Simulation summary

Formula	Symmetry	Case	Method	Remark	Result	experiment
Cs4Ag2SbBi	Amm2	-	PET-MAD-S 1.6 (machine-learned potential)	-	G_Hill 5.98 GPa; Young's modulus (Voigt–Reuss–Hill average) 15.81 GPa; highest Γ-point phonon frequency of the simulation cell 175.8 cm^-1	-
Mg2Br3I	P3m1	substitutional S on the I site (S_I), doped with 25% sulfur	PBEsol+D3	doubtful: the moment doesn't fit the electron count, so bands are partly filled on this k-mesh	net spin magnetic moment per cell 0.550 Bohr magnetons; maximum spin magnetic moment on a single atom 0.123 Bohr magnetons	-
Sb2Se2Te	R3m	2D sheet, 1-layer-thick film	HSE06@PBE	doubtful	E_vac − E_CBM 3.95 eV	-
rhombohedral elemental antimony(0001) surface	-	18.4 Å thick	LDA	-	WF 4.56 eV	Sb (R-3m): work function = 4.55 eV (polycrystal, preferred literature value)
GeSb2STe3	R3m	-	HSE06	doubtful: the step to a band edge, which was taken from another method's bands, may not hold here	calculated band gap 0.20 eV	-
Ga2SeS	P-3m1	-	PBE+D3(BJ)	-	lattice parameter along the a axis 3.693 angstrom; c 15.69 angstrom; calculated density 4.489 g/cm³; mean nearest-neighbour (NN) spacing 2.418 angstrom; avg. interlayer spacing 7.847 angstrom	-
BiSbTe3	-	neutral Bi-on-Sb antisite in a sheet, 20-atom cell	PBEsol	-	calculated largest eigenvalue gap in the neighborhood of the Fermi level 0.844 eV; calculated HOMO-LUMO energy gap ΔEHL 0.844 eV	-
TiAl4(001) surface	Immm	7.0 Å thick	PBE	-	mean nearest-neighbour (NN) spacing 2.818 angstrom; slab thickness d between the centres of the outermost atoms 5.664 angstrom; separation of the closest pair of atoms 2.798 angstrom	-
NbMoSSe3	P3m1	-	rev-vdW-DF2	-	density of states N(E) averaged over approximately EF ± 0.4 eV 0.394 states/eV per atom	-
CsGaS2-mC16	-	neutral Ga vacancy (V_Ga), 32 atoms per supercell	PBEsol	doubtful	net spin magnetic moment per cell 0.988 Bohr magnetons	-
GeSiO4(100) surface	P2_1	8.8 Å thick	HSE06@PBE	-	calculated band gap 5.96 eV	-
InAl2P2As(11-20) surface	P3m1	6.0 Å thick	PBEsol	-	E_vac − E_VBM 5.48 eV	-